DFT results

Sb$_4$AlGaN$_3$P$_3$ in P3m1 | PBEsol+D3(BJ) | D(E) averaged from about 0.4 eV below to about 0.4 eV above E$_F$: 0.236 states/eV per atom
rhenium tungsten molybdenum oxide (Re$_2$WMoO$_{12}$) in P4mm, -0.8% biaxial strain in the (001) plane | DFT (PBEsol) | D(E) averaged from about 0.4 eV below to about 0.4 eV above E$_F$: 0.164 states/eV per atom | mean in-plane stress (negative in compression): -4.361 GPa